First-principles data

crystal & symmetry & case & method & work function [eV] \\
\hline
Fe$_{3}$Pd & Fm-3m & (210) slab & DFT (r2SCAN) & 4.15 \\